RbInBr₂ (space group No. 166); r²SCAN+rVV10; modulus of rigidity: 6 GPa; Young's modulus E: 17 GPa